Calculated properties

## CdHgSSe (P3m1)
Stillinger-Weber (force field) results
lowest q = 0 optical phonon frequency ν_opt (minus sign if imaginary): 67.85 1/cm

## SnSi2Ge3 (Imm2)
GGA-PBE results
lowest q = 0 optical phonon frequency ν_opt (minus sign if imaginary): 64.40 1/cm

## Li4CaMgSi2 (R3m)
GGA-PBEsol results
lowest q = 0 optical phonon frequency ν_opt (minus sign if imaginary): 117.3 1/cm

## Ti2HfCN2 (Imm2)
PET-MAD-S 1.6 (machine-learned potential) results
lowest q = 0 optical phonon frequency ν_opt (minus sign if imaginary): 165.6 1/cm

## ordered AlP0.6As0.4 (R3m)
MACE-MPA-0 (machine-learned potential) results
lowest q = 0 optical phonon frequency ν_opt (minus sign if imaginary): 58.48 1/cm

## CaZrBi2 (R-3m)
GGA-PBE results
lowest q = 0 optical phonon frequency ν_opt (minus sign if imaginary): 82.97 1/cm

## CrAlB3 (Cm)
PET-OMat-S (machine-learned potential) results
lowest q = 0 optical phonon frequency ν_opt (minus sign if imaginary): 248.3 1/cm

## Sb4SeTe5 (C2/m)
LDA results
lowest q = 0 optical phonon frequency ν_opt (minus sign if imaginary): 39.98 1/cm

## HfZrSSe3 (Pm)
SevenNet-l3i5+D3(BJ) (machine-learned potential) results
lowest q = 0 optical phonon frequency ν_opt (minus sign if imaginary): 64.18 1/cm

## AgCu2Sn (Pmmn)
PET-MAD-S 1.6 (machine-learned potential) results
lowest q = 0 optical phonon frequency ν_opt (minus sign if imaginary): 71.06 1/cm

## PtNi6 (C2/m)
PET-OMat-S (machine-learned potential) results
lowest q = 0 optical phonon frequency ν_opt (minus sign if imaginary): 104.9 1/cm

## CoPt2Ni (Pmmm)
EAM (force field) results
lowest q = 0 optical phonon frequency ν_opt (minus sign if imaginary): 72.94 1/cm